First-principles data

With ωB97M-V//ωB97X-D3(BJ), we obtain for the gas-phase dissociation AlMe2(NH2)⁻ → AlMe2⁻ + NH2 (remark: not checked against measurements; more diffuse functions might bind the anion more; the ion is at best metastable) a dissociation energy (T = 0 K) of 3.44 eV.
Calculations on the gas-phase dissociation MoH4⁻ → MoH3⁻ + H with ωB97M-V//ωB97X-D3(BJ) (remark: not checked against measurements) yield a dissociation energy (T = 0 K) of 2.57 eV.
Calculations on bond cleavage in isolated In(SiH3)2⁻ giving In(SiH3)⁻ + SiH3 with ωB97M-V//ωB97X-D3(BJ) (remark: not checked against measurements) yield a dissociation energy (T = 0 K) of 2.59 eV.
Calculations on anion fragmentation (PH(CF3)⁻ → PH + CF3⁻, gas phase) with ωB97M-V//ωB97X-D3(BJ) (remark: not checked against measurements) yield a dissociation energy (T = 0 K) of 3.19 eV.
With ωB97M-V//ωB97X-D3(BJ), we obtain for cleavage of free GeH3I⁺ into GeH2I and H with the charge retained on the H fragment (remark: not checked against measurements) a dissociation energy (T = 0 K) of 7.63 eV.
Calculations on the gas-phase dissociation VEtCl3⁻ → VEtCl2⁻ (rearranged) + Cl with ωB97M-V//ωB97X-D3(BJ) (remark: not checked against measurements) yield a dissociation energy (T = 0 K) of 4.54 eV.
Calculations on the gas-phase dissociation CH2=CF⁻ → CH2C + F⁻ (parent molecule: 1-fluorovinyl radical) with ωB97M-V//ωB97X-D3(BJ) (remark: not checked against measurements) yield a dissociation energy (T = 0 K) of 2.04 eV.
With ωB97M-V//ωB97X-D3(BJ), we obtain for the gas-phase dissociation SnO(OH)2⁺ → SnO(OH)⁺ (rearranged) + OH (remark: not checked against measurements) a dissociation energy (T = 0 K) of 1.99 eV.
Calculations on cleavage of free MnCl2⁺ into MnCl and Cl with the charge retained on the Cl fragment with ωB97M-V//ωB97X-D3(BJ) (remark: not checked against measurements) yield a dissociation energy (T = 0 K) of 6.83 eV.
With ωB97M-V//ωB97X-D3(BJ), we obtain for the gas-phase dissociation Ru(CO)3(PH3)⁺ → Ru(CO)2(PH3) + CO⁺ (remark: not checked against measurements) a dissociation energy (T = 0 K) of 9.24 eV.
Calculations on the breakup of the free negative ion Pd(CO)⁻ into CO and a singly charged palladium anion with ωB97M-V//ωB97X-D3(BJ) (remark: not checked against measurements) yield a dissociation energy (T = 0 K) of 1.58 eV.
Calculations on the gas-phase dissociation SO(OH)2⁺ → SO2(OH) + H⁺ (parent molecule: sulfurous acid) with ωB97M-V//ωB97X-D3(BJ) (remark: not checked against measurements) yield a dissociation energy (T = 0 K) of 6.94 eV.